Computed values

Cu<sub>2</sub>ZrGa (space group Fm-3m, no. 225), spin-orbit: if heavy / r2SCAN with the coupling to phonons / r2SCAN electronic specific heat coefficient γ, including any spin-orbit correction 4.07 mJ/(mol K²)
HfZr<sub>9</sub>In<sub>2</sub> (space group P4/mmm, no. 123) / Eliashberg theory (on r2SCAN's linear response, with PBEsol's spin-orbit correction) / r2SCAN electronic specific heat coefficient γ, including any spin-orbit correction 37.05 mJ/(mol K²) / T<sub>c</sub> (anisotropic Eliashberg, r2SCAN, any SOC correction included) 1.7 K / electron-phonon coupling strength 0.56 / superconducting critical temperature T<sub>c</sub> from the isotropic Eliashberg equations 1.7 K / r2SCAN Fermi-surface spread of the superconducting gap Δ<sub>k</sub>, including any spin-orbit correction 41 % / r2SCAN London penetration depth λ<sub>L</sub> in the clean limit, including any SOC correction 89 nm